formula; system; functional; remark; result
HCOO adsorbed on Mo(110) with an Cl precoverage of 8.9 nm⁻²; supercell area of 1.12 nm²; rev-vdW-DF2; "this method missed its lab check on clean surfaces; the layer rearranges into a higher form than its reference, and a lower one may exist"; "formation energy relative to H2O(g), CH4(g) and H2(g) 1.67 eV; adsorption energy relative to that on the clean surface (positive = destabilized) 1.83 eV"
interstitial hydrogen near the interface between GeO2 and Ge(001); 4.2 Å into the Ge from interface 1, bonded to 2 Ge at charge +1, bonded to 1 Ge at charge -1, Fermi level at the VBM of Ge, against H2 molecules; HISS; "one site in one model; its rebonding leaves an atom further out short of a bond; not checked against measurements"; formation energy of the defect with charge q = -1 2.17 eV
Cu(dmap) adsorbed on Al-terminated θ-CuAl2(001); dmap: 1-dimethylamino-2-propoxide; rev-vdW-DF2; this method missed its lab check; E_f [Cu(s)/CH4(g)/H2O(g)/NH3(g)/H2(g) references] 2.63 eV
an interstitial O2 molecule in amorphous In-Ga-Zn oxide (In:Ga:Zn = 3:1:2); at a site beside a void where it rests at charge 0 as a triplet O2 molecule, with O bonded to Zn at 2.48 Å, and O bonded to In at 2.46 Å, Fermi level at the conduction band minimum, against O2 gas; DD-PBE0; "a learned potential made the glass; not checked against measurements, and a related check on crystals missed; without dispersion; one site in one model"; "formation energy at charge 0 1.88 eV; formation energy at charge -1 0.71 eV; formation energy at charge -2 -0.20 eV"
interstitial O in amorphous In-Ga-O with an In/Ga atomic ratio of 1/5; at a site where it rests at charge 0 as a peroxide ion, with O bonded to Ga at 1.85 Å, Ga at 2.34 Å, and O bonded to Ga at 1.96 Å, In at 2.18 Å, Fermi level at the conduction band minimum, against ½O2; DD-PBE0; "a learned potential made the glass; not checked against measurements, and a related check on crystals missed; one site in one model"; formation energy at charge 0 1.11 eV
SiHCl2 adsorbate on Ni-terminated δ-Ni2Si(100) (lattice axes b < a < c); -; rev-vdW-DF2; this method missed its lab check; formation energy relative to HCl(g), SiH4(g) and H2(g) -3.38 eV
a-In-Ga-Zn-O (In:Ga:Zn = 2:1:1) containing an O_i defect; at a site where it rests at charge 0 as a peroxide ion, with O bonded to Zn at 2.06 Å, In at 2.18 Å, In at 2.40 Å, and O bonded to In at 2.16 Å, In at 2.19 Å, Zn at 2.28 Å, Fermi level at the conduction band minimum, against ½O2; r2SCAN; "a learned potential made the glass; not checked against measurements, and a related check on crystals missed; a single hole may be bound too weakly; one site in one model"; formation energy at charge -1 0.24 eV
CH3N(CH3)CHCH(CH3)O(ads) on NiSi(111) with Ni/Si termination; -; r2SCAN+rVV10//rev-vdW-DF2; the same calculation in rev-vdW-DF2 missed its lab check; formation energy relative to CH4(g), H2O(g), NH3(g) and H2(g) 3.00 eV
CH2C(C)CHC/Ru(0001); -; RPBE//rev-vdW-DF2; the same calculation in rev-vdW-DF2 missed its lab check; E_f (vs. CH4(g), H2(g)) 6.11 eV
a-InGaZnO4:O_i; mean over 3 sites with 2 Ga + 1 Zn around the defect's anion, Fermi level at the conduction band minimum, against ½O2; HSE06; "a learned potential made the glass; not checked against measurements, and a related check on crystals missed"; formation energy at charge -2 -0.95 eV
CH adsorbed on Rh(111) with an N precoverage of 4.0 nm⁻²; supercell area of 1.01 nm²; r2SCAN+rVV10//rev-vdW-DF2; "the same calculation in rev-vdW-DF2 missed its lab check on clean surfaces; the slab's lower magnetic state isn't used"; "E_f (vs. CH4(g), H2(g)) 0.93 eV; adsorption energy relative to that on the clean surface (positive = destabilized) 0.34 eV"
near-interfacial H_i defect in an a-HfO2/a-SiO2 stack; on the a-SiO2 side, 0.8 Å from interface 1, bonds: 1 O at charge +1, 1 Hf at charge -1, Fermi level at the valence band maximum of a-HfO2, chemical potential from H2 molecules; HSE06; "one site in one model; not checked against measurements"; formation energy of the defect with charge q = +1 -3.03 eV